compound  case  theory  remark  in-plane IR intensity per cell (x + y) [km/mol]
amorphous Si3N4 with 4.3 F and 4.3 NH per nm²  band of the Si-F stretch of F bonded to Si (the lower in wavenumber of 2 such; 4 modes per cell), cell covering 1.2 square nanometres  PBEsol  not checked against measurements; one small patch, and a learned potential made the glass; less sure, as it couples to atoms that were held; rough, from few k-points  140